With r2SCAN meta-GGA, we obtain for RuSn3Pb5 (No. 38) (remark: doubtful: the cell and its end members may not have kept one structure) an energy of mixing from RuSn8 and RuPb8 in the P-62m structure of 8.559 meV/atom.